Relaxed structures from a DFT study of interstitial H near the interface of orthorhombic HfO2(100) on amorphous Al2O3

They can include metastable forms and reference structures, such as a clean host or a free molecule. Learned potentials proposed many of the starting structures, and made any amorphous part.

A periodic cell (Al54HHf50O181, net moment 1 μB), relaxed in r2SCAN:
286
Lattice="11.2608 0 0 0.0512 11.2991 0 0 0 24.4026" pbc="T T T"
O 7.078 3.955 0.033
O 6.167 1.59 0.089
O 3.6 8.159 0.104
O 7.458 8.697 0.127
O 4.485 10.738 0.089
O 1.38 3.413 0.16
O 4.658 4.471 0.226
O 8.575 6.113 0.159
O 10.038 10.063 0.363
O 8.939 2.186 0.496
O 11.076 6.469 0.527
O 1.809 10.965 0.53
Hf 6.395 11.057 0.934
Hf 4.117 6.375 1.047
Hf 1.888 1.67 1.124
Hf 8.813 4.25 1.136
Hf 11.044 8.343 1.211
Hf 1.054 5.072 1.411
Hf 9.827 0.63 1.543
Hf 5.508 3.033 1.454
Hf 7.505 7.202 1.502
Hf 3.237 9.7 1.454
O 3.753 1.804 1.814
O 8.138 10.9 1.967
O 10.585 4.025 2.068
O 1.53 8.549 2.059
O 5.89 6.146 2.22
O 9.414 7.906 2.405
O 0.419 1.148 2.486
O 7.287 3.404 2.548
O 2.791 5.626 2.513
O 5.083 10.173 2.452
O 6.037 1.203 2.679
O 3.849 7.961 2.708
O 1.617 3.382 2.76
O 8.327 5.65 2.781
O 10.548 10.222 2.821
O 0.383 6.346 3.13
O 7.08 8.504 3.127
O 2.645 10.875 3.135
O 9.359 1.748 3.227
O 4.868 3.918 3.23
Hf 4.325 0.638 3.702
Hf 8.777 9.629 3.686
Hf 11.095 2.889 3.762
Hf 6.566 5.11 3.847
Hf 2.101 7.401 3.767
Hf 7.514 1.832 4.068
Hf 3.05 4.069 4.098
Hf 9.832 6.347 4.07
Hf 5.299 8.618 4.075
Hf 0.796 10.86 4.084
O 3.144 2.001 4.614
O 0.92 8.814 4.636
O 7.665 11.053 4.618
O 9.936 4.307 4.658
O 5.41 6.569 4.693
O 0.126 1.292 5.116
O 2.386 5.812 5.112
O 9.156 8.085 5.077
O 4.654 10.361 5.092
O 6.889 3.534 5.178
O 5.755 1.298 5.344
O 3.517 8.09 5.335
O 1.281 3.537 5.372
O 8.038 5.818 5.372
O 10.293 10.339 5.384
O 8.761 2.017 5.836
O 4.289 4.271 5.848
O 11.04 6.546 5.822
O 6.55 8.814 5.829
O 2.046 11.051 5.83
Hf 1.925 1.79 6.381
Hf 8.686 4.071 6.397
Hf 4.183 6.337 6.376
Hf 10.928 8.606 6.367
Hf 6.462 10.861 6.367
Hf 9.924 0.615 6.705
Hf 5.452 2.861 6.735
Hf 0.931 5.113 6.705
Hf 7.697 7.393 6.726
Hf 3.219 9.659 6.701
O 3.747 1.69 7.278
O 10.509 3.929 7.279
O 6.022 6.222 7.26
O 1.494 8.534 7.259
O 8.259 10.761 7.295
O 0.454 1.107 7.72
O 2.706 5.632 7.693
O 7.229 3.395 7.765
O 9.471 7.925 7.758
O 5.006 10.168 7.75
O 3.859 7.904 7.925
O 6.11 1.129 8.009
O 1.594 3.364 8.016
O 8.39 5.641 7.982
O 10.598 10.163 7.971
O 0.34 6.214 8.443
O 9.36 1.721 8.489
O 4.879 3.955 8.488
O 7.121 8.479 8.515
O 2.678 10.733 8.484
Hf 4.358 0.563 9.017
Hf 11.063 2.833 9.022
Hf 6.579 5.121 9.008
Hf 2.057 7.341 8.952
Hf 8.826 9.673 9.041
Hf 3.066 3.996 9.35
Hf 9.82 6.356 9.348
Hf 5.263 8.536 9.331
Hf 0.814 10.758 9.278
Hf 7.557 1.824 9.401
O 5.319 6.52 9.809
O 0.813 8.737 9.84
O 3.171 1.947 9.897
O 9.991 4.305 9.955
O 7.653 11.075 9.965
O 2.37 5.696 10.223
O 0.164 1.181 10.295
O 6.946 3.556 10.359
O 9.213 8.087 10.422
O 8.015 5.819 10.548
O 3.275 8.036 10.519
O 4.749 10.307 10.469
O 10.241 10.383 10.593
O 5.692 1.352 10.691
O 1.292 3.437 10.688
O 6.723 8.828 11.139
O 2.088 10.851 11.131
O 8.805 1.991 11.162
O 4.331 4.282 11.196
O 11.028 6.562 11.189
Hf 1.879 1.52 11.482
H 5.854 8.492 11.544
Hf 8.619 4.099 11.632
Hf 4.089 6.358 11.554
Hf 11.019 8.705 11.617
Hf 6.496 10.926 11.72
Hf 0.841 5.032 11.866
Hf 7.94 7.292 12.01
Hf 3.442 9.473 12.05
Hf 9.985 0.598 12.143
Hf 5.332 2.818 12.161
O 5.956 6.71 12.361
O 10.438 4.051 12.598
O 3.424 1.958 12.686
O 2.396 5.909 12.704
O 8.393 10.632 12.676
O 1.491 8.479 12.753
O 0.423 1.597 12.915
O 7.092 3.454 12.961
O 8.41 5.651 13.13
O 9.666 8.052 13.118
O 11.066 10.301 13.069
O 6.188 1.028 13.189
O 5.251 9.905 13.183
O 3.852 7.701 13.371
O 7.378 8.178 13.848
O 2.878 10.396 13.834
O 9.393 1.941 13.875
Al 10.946 2.939 13.914
O 1.386 3.854 13.857
Al 5.646 7.649 13.925
Al 2.115 7.135 14.008
Al 2.894 2.854 14.124
O 4.427 3.741 14.096
Al 8.644 9.466 14.055
Al 1.213 9.878 14.137
Al 7.878 2.693 14.33
O 0.335 6.324 14.431
Al 10.169 7.319 14.727
Al 6.38 0.337 14.798
Al 7.704 5.672 14.753
O 5.942 6 14.808
Al 4.223 9.929 14.947
Al 4.473 5.093 15.181
O 7.756 10.512 15.233
O 2.78 5.786 15.324
O 1.593 8.389 15.252
O 8.092 4.083 15.426
Al 0.993 4.921 15.37
O 10.005 9.014 15.377
O 6.965 1.809 15.495
O 2.34 2.104 15.517
O 5.243 8.47 15.458
O 10.795 3.819 15.563
O 0.778 10.944 15.583
O 8.919 6.561 15.732
O 5.002 0.003 15.77
Al 1.649 0.904 16.477
O 3.232 9.925 16.472
Al 10.985 9.934 16.549
Al 9.376 3.936 16.659
O 4.432 4.826 16.935
Al 2.224 8.618 16.906
Al 8.181 10.257 16.928
Al 6.089 8.105 16.976
Al 7.306 1.979 17.18
O 1.172 5.217 17.193
O 9.053 2.295 17.297
O 7.825 8.585 17.298
Al 2.927 5.645 17.444
O 6.627 6.419 17.408
O 9.78 10.842 17.421
Al 4.333 10.975 17.449
Al 8.538 6.854 17.639
O 7.256 0.282 17.724
O 0.459 1.381 17.725
O 3.113 7.367 17.729
O 2.793 0.663 17.825
O 0.741 9.157 17.778
O 6.424 3.187 17.946
Al 5.918 4.828 17.901
O 5.327 9.394 17.883
O 8.985 5.053 17.976
Al 10.066 1.158 18.243
O 10.298 7.152 18.221
Al 0.224 5.85 18.564
O 5.031 0.263 19.005
Al 1.641 1.114 19.135
O 3.109 5.353 19.271
Al 0.049 8.333 19.269
Al 6.88 0.11 19.438
O 1.224 7.003 19.454
Al 4.986 9.241 19.575
O 1.673 2.868 19.708
O 5.82 4.944 19.662
O 7.957 6.797 19.7
Al 3.06 7.243 19.725
O 10.169 2.138 19.772
O 10.823 4.761 19.779
O 4.979 7.495 19.839
O 3.206 9.201 19.807
O 8.772 0.201 19.945
Al 9.011 5.138 19.945
O 0.524 11.163 19.934
O 9.784 8.886 20.114
Al 3.051 3.892 20.213
O 4.433 2.832 20.285
O 8.084 3.707 20.302
Al 6.279 6.462 20.321
O 6.43 9.979 20.335
Al 4.42 1.085 20.425
O 6.787 1.619 20.355
Al 0.095 3.225 20.401
Al 6.246 3.373 20.429
O 2.736 0.581 20.496
Al 8.573 1.991 20.618
Al 10.221 10.565 20.638
Al 2.046 10.231 20.721
O 0.815 8.934 20.955
Al 8.867 7.687 21.125
O 9.271 5.986 21.565
O 3.025 7.17 21.777
O 4.984 0.313 21.945
O 2.525 4.298 21.912
O 7.712 8.697 22.038
O 0.222 2.775 22.108
O 6.383 6.251 22.059
Al 6.309 10.276 22.083
O 6.179 3.512 22.251
O 8.701 2.067 22.388
O 0.464 6.338 22.426
Al 0.279 8.095 22.391
O 2.76 10.091 22.401
O 10.256 10.568 22.387
O 5.269 8.885 22.531
Al 2.127 5.899 22.623
Al 3.57 8.544 22.782
Al 1.797 2.995 22.898
O 9.83 7.984 22.891
Al 3.636 0.16 23.097
Al 6.549 7.768 23.099
Al 10.013 6.002 23.285
O 2.73 1.619 23.397
Al 7.236 2.485 23.356
Al 10.145 2.482 23.404
Al 6.008 4.969 23.376
Al 8.81 9.573 23.388
O 7.408 10.864 23.371
O 9.994 4.23 23.773
O 0.818 8.921 23.816
Al 0.264 10.667 23.79
O 11.114 1.122 24.216
O 5.874 6.671 24.313
O 2.409 5.834 24.352

A periodic cell (Al54HHf50O181, charge +1), relaxed in r2SCAN:
286
Lattice="11.2608 0 0 0.0512 11.2991 0 0 0 24.4026" pbc="T T T"
O 7.099 3.95 0.017
O 6.189 1.583 0.086
O 3.618 8.158 0.107
O 7.453 8.719 0.14
O 4.506 10.738 0.092
O 1.395 3.413 0.158
O 4.678 4.472 0.233
O 8.59 6.118 0.153
O 10.057 10.062 0.365
O 8.98 2.186 0.506
O 11.095 6.467 0.53
O 1.832 10.959 0.533
Hf 6.426 11.041 0.918
Hf 4.137 6.373 1.045
Hf 1.916 1.669 1.115
Hf 8.837 4.247 1.123
Hf 11.072 8.343 1.205
Hf 5.533 3.026 1.447
Hf 1.077 5.073 1.405
Hf 9.859 0.629 1.536
Hf 7.525 7.203 1.494
Hf 3.262 9.699 1.455
O 3.778 1.798 1.82
O 8.166 10.905 1.973
O 10.61 4.03 2.067
O 1.555 8.548 2.064
O 5.912 6.153 2.223
O 9.442 7.905 2.402
O 0.451 1.145 2.481
O 7.314 3.402 2.533
O 2.818 5.624 2.513
O 5.111 10.17 2.457
O 6.066 1.2 2.678
O 3.875 7.961 2.719
O 1.65 3.38 2.759
O 8.356 5.649 2.773
O 10.582 10.218 2.828
O 0.419 6.348 3.133
O 7.112 8.504 3.127
O 2.678 10.87 3.145
O 9.397 1.75 3.224
O 4.899 3.917 3.227
Hf 4.356 0.636 3.695
Hf 11.133 2.884 3.748
Hf 8.806 9.627 3.674
Hf 6.597 5.108 3.834
Hf 2.134 7.397 3.767
Hf 7.549 1.829 4.044
Hf 3.082 4.071 4.091
Hf 9.865 6.349 4.051
Hf 5.331 8.621 4.072
Hf 0.831 10.854 4.082
O 3.186 2.003 4.624
O 7.712 11.057 4.624
O 9.986 4.31 4.651
O 5.455 6.573 4.701
O 0.969 8.812 4.65
O 0.175 1.29 5.112
O 2.43 5.815 5.117
O 9.202 8.085 5.074
O 4.692 10.363 5.108
O 6.933 3.525 5.159
O 5.793 1.294 5.339
O 1.318 3.543 5.378
O 8.074 5.811 5.353
O 3.564 8.089 5.365
O 10.342 10.335 5.398
O 8.818 2.017 5.821
O 4.334 4.279 5.844
O 11.081 6.544 5.825
O 6.6 8.824 5.816
O 2.09 11.046 5.845
Hf 1.957 1.792 6.374
Hf 8.753 4.063 6.354
Hf 4.234 6.336 6.379
Hf 10.984 8.6 6.368
Hf 6.513 10.865 6.353
Hf 9.967 0.616 6.698
Hf 5.488 2.854 6.707
Hf 0.983 5.125 6.705
Hf 7.756 7.398 6.686
Hf 3.264 9.662 6.713
O 3.779 1.703 7.291
O 10.558 3.946 7.293
O 6.075 6.226 7.267
O 1.555 8.529 7.284
O 8.306 10.779 7.299
O 0.489 1.112 7.72
O 7.274 3.387 7.721
O 2.755 5.643 7.696
O 9.518 7.922 7.748
O 5.068 10.169 7.782
O 8.483 5.619 7.939
O 6.142 1.141 8.002
O 1.636 3.369 8.026
O 3.938 7.898 7.991
O 10.648 10.148 7.989
O 7.177 8.489 8.443
O 9.397 1.741 8.486
O 4.925 3.971 8.478
O 0.416 6.248 8.463
O 2.72 10.744 8.501
Hf 6.706 5.063 8.909
Hf 4.388 0.598 9.017
Hf 11.093 2.847 9.018
Hf 2.143 7.36 8.973
Hf 8.855 9.674 9.033
Hf 3.118 3.991 9.337
Hf 9.876 6.367 9.336
Hf 5.382 8.645 9.335
Hf 0.849 10.77 9.276
Hf 7.598 1.803 9.401
O 5.468 6.506 9.843
O 3.198 1.958 9.928
O 0.958 8.751 9.912
O 10.064 4.338 10.023
O 7.684 11.086 9.954
O 2.476 5.724 10.214
O 0.203 1.191 10.278
O 7.001 3.56 10.31
O 9.277 8.095 10.395
O 8.021 5.864 10.492
O 4.726 10.317 10.47
O 3.552 8.005 10.633
O 10.281 10.386 10.589
O 5.724 1.333 10.687
O 1.307 3.464 10.696
H 5.891 6.607 10.76
O 6.726 8.823 10.99
O 8.841 2.006 11.162
O 4.327 4.225 11.225
O 11.046 6.578 11.191
O 2.102 10.877 11.175
Hf 1.87 1.554 11.497
Hf 8.56 4.136 11.621
Hf 11.028 8.716 11.624
Hf 3.92 6.217 11.683
Hf 6.491 10.799 11.681
Hf 0.685 4.967 11.892
Hf 7.906 7.405 11.943
Hf 9.969 0.598 12.144
Hf 3.364 9.496 12.073
Hf 5.299 2.712 12.201
O 5.86 6.751 12.238
O 3.391 1.939 12.746
O 10.334 4.045 12.69
O 2.238 5.88 12.72
O 8.391 10.613 12.656
O 1.498 8.487 12.759
O 0.397 1.611 12.905
O 7.08 3.355 12.939
O 8.275 5.683 13.054
O 9.653 8.054 13.105
O 5.177 9.71 13.118
O 11.066 10.301 13.077
O 6.063 0.889 13.18
O 3.781 7.599 13.395
Al 5.59 7.76 13.826
O 7.347 8.216 13.78
O 9.387 1.881 13.922
O 1.327 3.84 13.871
O 2.858 10.391 13.866
Al 10.914 2.904 13.967
Al 2.052 7.118 14.049
O 4.379 3.787 14.089
Al 8.63 9.478 14.056
Al 2.859 2.882 14.159
Al 1.183 9.892 14.174
Al 7.9 2.702 14.344
O 0.286 6.325 14.465
Al 7.653 5.708 14.715
O 5.901 6.055 14.729
Al 10.137 7.338 14.735
Al 6.353 0.345 14.82
Al 4.177 9.915 14.996
Al 4.45 5.151 15.168
O 7.726 10.516 15.226
O 2.728 5.784 15.32
O 1.55 8.4 15.267
O 8.079 4.117 15.394
Al 0.95 4.912 15.396
O 5.222 8.482 15.437
O 9.982 9.036 15.369
O 6.93 1.833 15.473
O 2.296 2.14 15.551
O 10.764 3.804 15.595
O 0.753 10.966 15.597
O 8.866 6.59 15.702
O 5.017 11.298 15.774
Al 1.615 0.927 16.503
O 3.193 9.925 16.501
Al 10.953 9.955 16.56
Al 9.333 3.945 16.668
O 4.413 4.859 16.917
Al 2.183 8.62 16.93
Al 8.148 10.264 16.926
Al 6.061 8.109 16.958
Al 7.265 1.985 17.171
O 1.149 5.215 17.206
O 9.009 2.302 17.298
O 7.798 8.592 17.286
O 6.602 6.425 17.385
O 9.741 10.857 17.415
Al 2.902 5.646 17.454
Al 4.302 10.978 17.469
Al 8.507 6.865 17.635
O 7.212 0.289 17.709
O 0.422 1.381 17.746
O 3.088 7.369 17.726
O 2.769 0.677 17.837
O 0.705 9.174 17.787
O 6.386 3.199 17.925
Al 5.891 4.843 17.893
O 5.306 9.396 17.872
O 8.949 5.068 17.97
O 10.274 7.161 18.212
Al 10.022 1.165 18.262
Al 0.2 5.861 18.566
O 5.008 0.25 19.021
Al 1.616 1.124 19.153
O 3.095 5.36 19.273
Al 11.287 8.341 19.273
Al 6.867 0.117 19.434
O 1.205 7.013 19.45
Al 4.978 9.253 19.571
O 1.658 2.881 19.707
O 5.802 4.954 19.654
O 7.937 6.807 19.696
Al 3.046 7.253 19.727
O 10.152 2.164 19.776
O 10.799 4.774 19.777
O 4.964 7.505 19.835
O 3.193 9.212 19.801
O 8.773 0.221 19.914
Al 8.989 5.151 19.944
O 0.512 11.172 19.948
O 9.767 8.898 20.114
Al 3.041 3.897 20.211
O 6.778 1.627 20.346
O 4.422 2.834 20.277
O 8.06 3.721 20.299
Al 6.26 6.47 20.32
O 6.438 9.977 20.327
Al 4.404 1.089 20.433
Al 0.084 3.243 20.404
Al 6.227 3.381 20.421
O 2.72 0.593 20.51
Al 8.56 2.011 20.615
Al 10.209 10.575 20.639
Al 2.036 10.237 20.726
O 0.804 8.939 20.953
Al 8.856 7.694 21.122
O 9.259 5.996 21.561
O 3.015 7.177 21.775
O 4.988 0.313 21.943
O 2.528 4.299 21.913
O 7.711 8.702 22.046
O 0.225 2.775 22.105
O 6.372 6.257 22.057
Al 6.314 10.273 22.076
O 6.161 3.515 22.244
O 8.697 2.073 22.386
O 0.464 6.333 22.425
Al 0.282 8.091 22.386
O 2.76 10.093 22.404
O 10.247 10.572 22.389
O 5.267 8.888 22.527
Al 2.13 5.898 22.622
Al 3.568 8.545 22.783
Al 1.802 2.99 22.894
O 9.835 7.987 22.891
Al 3.645 0.156 23.101
Al 6.546 7.774 23.1
Al 7.221 2.487 23.33
Al 10.016 6.003 23.276
O 2.745 1.62 23.4
Al 10.152 2.478 23.399
Al 6.018 4.972 23.372
Al 8.823 9.579 23.385
O 7.418 10.868 23.361
O 10.005 4.231 23.764
O 0.831 8.918 23.808
Al 0.279 10.664 23.781
O 11.138 1.117 24.205
O 2.427 5.837 24.35
O 5.897 6.671 24.318

A periodic cell (Al54HHf50O181, net moment 1 μB), relaxed in r2SCAN:
286
Lattice="11.2608 0 0 0.0512 11.2991 0 0 0 24.4026" pbc="T T T"
O 7.084 3.956 0.033
O 6.17 1.592 0.089
O 3.606 8.159 0.107
O 7.466 8.695 0.127
O 4.492 10.738 0.093
O 1.38 3.414 0.157
O 4.663 4.472 0.231
O 8.58 6.112 0.157
O 10.046 10.061 0.367
O 8.95 2.185 0.502
O 11.081 6.468 0.526
O 1.819 10.966 0.531
Hf 6.401 11.061 0.939
Hf 1.895 1.673 1.125
Hf 8.821 4.248 1.136
Hf 4.122 6.376 1.051
Hf 11.053 8.341 1.214
Hf 1.061 5.072 1.413
Hf 9.837 0.628 1.546
Hf 5.515 3.034 1.457
Hf 7.513 7.2 1.502
Hf 3.245 9.7 1.458
O 3.76 1.802 1.816
O 8.146 10.899 1.968
O 10.593 4.025 2.071
O 1.539 8.549 2.061
O 5.899 6.142 2.22
O 9.421 7.905 2.403
O 0.429 1.145 2.486
O 7.295 3.402 2.547
O 2.8 5.623 2.514
O 5.091 10.173 2.457
O 6.045 1.202 2.68
O 3.858 7.958 2.71
O 1.627 3.38 2.76
O 8.337 5.648 2.779
O 10.556 10.221 2.826
O 0.393 6.347 3.126
O 7.088 8.503 3.124
O 2.656 10.87 3.14
O 9.369 1.746 3.229
O 4.877 3.916 3.233
Hf 4.335 0.634 3.707
Hf 8.785 9.626 3.688
Hf 11.106 2.882 3.764
Hf 6.576 5.107 3.848
Hf 2.111 7.399 3.769
Hf 7.524 1.828 4.069
Hf 3.06 4.065 4.102
Hf 9.843 6.341 4.069
Hf 5.309 8.616 4.078
Hf 0.808 10.852 4.09
O 3.155 1.996 4.62
O 0.925 8.807 4.635
O 7.677 11.053 4.621
O 9.953 4.303 4.663
O 5.422 6.568 4.695
O 0.138 1.284 5.117
O 2.395 5.808 5.11
O 9.168 8.079 5.073
O 4.665 10.358 5.102
O 6.9 3.529 5.177
O 5.763 1.295 5.344
O 3.527 8.089 5.339
O 1.293 3.527 5.375
O 8.049 5.808 5.366
O 10.303 10.333 5.39
O 8.771 2.012 5.838
O 11.055 6.541 5.819
O 6.562 8.812 5.823
O 2.062 11.04 5.837
O 4.299 4.268 5.85
Hf 1.936 1.775 6.383
Hf 8.697 4.066 6.397
Hf 4.195 6.339 6.382
Hf 10.938 8.601 6.369
Hf 6.47 10.858 6.372
Hf 9.926 0.604 6.711
Hf 5.464 2.857 6.735
Hf 0.943 5.105 6.7
Hf 7.708 7.389 6.715
Hf 3.25 9.652 6.72
O 3.757 1.689 7.292
O 10.518 3.932 7.291
O 6.034 6.207 7.257
O 1.51 8.537 7.258
O 8.264 10.749 7.298
O 0.458 1.097 7.72
O 2.718 5.623 7.685
O 9.485 7.912 7.743
O 7.236 3.397 7.765
O 5.03 10.168 7.774
O 3.888 7.9 7.937
O 6.127 1.131 8.003
O 1.6 3.35 8.017
O 8.409 5.63 7.973
O 10.593 10.152 7.984
O 0.364 6.212 8.435
O 9.365 1.727 8.488
O 4.888 3.943 8.494
O 7.139 8.446 8.489
O 2.69 10.733 8.492
Hf 2.082 7.341 8.928
Hf 4.382 0.548 9.019
Hf 11.066 2.825 9.025
Hf 6.588 5.13 9
Hf 8.806 9.66 9.054
Hf 3.077 3.956 9.342
Hf 9.843 6.35 9.325
Hf 0.82 10.75 9.268
Hf 7.562 1.835 9.408
Hf 5.32 8.506 9.421
O 5.298 6.478 9.836
O 0.838 8.736 9.83
O 3.181 1.924 9.914
O 10.023 4.318 9.989
O 7.678 11.105 9.96
O 2.383 5.671 10.208
O 0.175 1.169 10.29
O 6.952 3.575 10.356
O 9.31 8.084 10.39
O 8.023 5.869 10.532
O 3.254 8.011 10.527
O 4.735 10.284 10.508
O 10.249 10.384 10.605
O 5.712 1.323 10.674
O 1.289 3.415 10.684
O 6.832 8.827 11.046
O 8.829 2.014 11.161
O 4.314 4.242 11.216
O 11.041 6.563 11.191
O 2.082 10.824 11.152
Hf 1.88 1.495 11.489
Hf 3.951 6.284 11.539
Hf 8.585 4.133 11.625
Hf 11.069 8.72 11.607
H 5.764 7.618 11.681
Hf 6.516 10.807 11.685
Hf 0.765 4.986 11.855
Hf 8.034 7.399 11.963
Hf 9.984 0.603 12.133
Hf 3.438 9.431 12.06
Hf 5.32 2.744 12.163
O 5.957 6.841 12.302
O 10.384 4.063 12.647
O 3.406 1.952 12.709
O 2.299 5.893 12.696
O 8.408 10.63 12.685
O 1.51 8.482 12.766
O 0.413 1.613 12.906
O 7.086 3.39 12.947
O 8.329 5.682 13.081
O 9.713 8.067 13.117
O 11.089 10.314 13.074
O 6.09 0.915 13.166
O 5.268 9.714 13.216
O 3.834 7.618 13.35
O 2.905 10.395 13.837
O 9.397 1.926 13.909
Al 10.933 2.932 13.935
O 1.36 3.85 13.873
Al 5.642 7.806 13.907
O 7.425 8.185 13.851
Al 2.094 7.122 14.02
Al 2.888 2.88 14.131
O 4.415 3.771 14.088
Al 8.668 9.492 14.074
Al 1.228 9.895 14.143
Al 7.902 2.726 14.341
O 0.327 6.34 14.47
Al 7.682 5.743 14.725
O 5.922 6.066 14.713
Al 10.18 7.346 14.747
Al 6.382 0.344 14.796
Al 4.213 9.94 14.985
Al 4.476 5.147 15.147
O 7.759 10.526 15.244
O 2.765 5.795 15.315
O 1.604 8.406 15.256
O 8.071 4.139 15.404
Al 0.979 4.922 15.381
O 10.01 9.041 15.389
O 6.957 1.828 15.468
O 2.354 2.124 15.53
O 5.22 8.479 15.494
O 10.778 3.831 15.577
O 0.792 10.963 15.588
O 8.919 6.584 15.727
O 5.011 0.006 15.785
Al 1.666 0.922 16.484
O 3.222 9.948 16.497
Al 9.347 3.976 16.646
Al 10.992 9.964 16.558
O 4.447 4.87 16.905
Al 2.221 8.63 16.916
Al 8.182 10.273 16.939
Al 6.086 8.119 16.996
Al 7.291 1.987 17.163
O 1.178 5.217 17.199
O 9.037 2.322 17.267
O 7.825 8.603 17.309
Al 2.933 5.654 17.434
O 6.632 6.431 17.384
O 9.781 10.873 17.425
Al 4.337 10.991 17.469
Al 8.537 6.869 17.642
O 7.257 0.3 17.731
O 0.469 1.399 17.722
O 3.108 7.376 17.731
O 2.8 0.685 17.838
O 0.735 9.169 17.784
O 6.411 3.197 17.921
Al 5.922 4.842 17.886
O 5.327 9.41 17.898
O 8.962 5.068 17.977
Al 10.07 1.204 18.204
O 10.301 7.154 18.221
Al 0.229 5.853 18.566
O 5.034 0.282 19.014
Al 1.642 1.12 19.146
O 3.114 5.355 19.263
Al 0.049 8.338 19.275
Al 6.879 0.12 19.449
O 1.224 7.005 19.457
O 5.829 4.954 19.648
Al 4.983 9.245 19.589
O 1.664 2.873 19.711
O 7.953 6.81 19.698
Al 3.06 7.246 19.726
O 10.153 2.137 19.755
O 10.815 4.76 19.77
O 4.979 7.497 19.835
O 3.204 9.206 19.812
Al 9.005 5.145 19.943
O 0.527 11.172 19.942
O 8.744 0.196 19.987
O 9.786 8.894 20.112
Al 3.043 3.899 20.212
O 4.429 2.846 20.289
O 8.082 3.711 20.302
Al 6.279 6.468 20.323
O 6.422 9.987 20.342
Al 4.425 1.099 20.436
O 6.773 1.635 20.357
Al 0.082 3.222 20.397
Al 6.241 3.387 20.433
O 2.74 0.588 20.504
Al 8.562 1.991 20.621
Al 10.215 10.576 20.64
Al 2.046 10.238 20.728
O 0.818 8.935 20.956
Al 8.868 7.695 21.126
O 9.271 5.992 21.56
O 3.028 7.171 21.778
O 2.518 4.301 21.911
O 4.988 0.321 21.954
O 7.713 8.704 22.038
O 0.215 2.769 22.102
O 6.384 6.255 22.059
Al 6.312 10.28 22.09
O 6.175 3.522 22.253
O 8.697 2.072 22.39
O 0.465 6.34 22.425
Al 0.281 8.098 22.391
O 2.763 10.093 22.405
O 10.262 10.568 22.391
O 5.271 8.887 22.532
Al 2.128 5.901 22.626
Al 3.572 8.544 22.786
Al 1.791 2.993 22.895
O 9.832 7.986 22.888
Al 3.638 0.162 23.104
Al 6.553 7.772 23.101
Al 10.015 6.002 23.284
O 2.731 1.622 23.396
Al 7.229 2.49 23.352
Al 10.143 2.479 23.407
Al 6.012 4.976 23.382
Al 8.815 9.575 23.391
O 7.412 10.866 23.378
O 9.998 4.229 23.77
O 0.824 8.919 23.817
Al 0.271 10.666 23.792
O 11.12 1.121 24.216
O 5.879 6.673 24.314
O 2.414 5.836 24.354
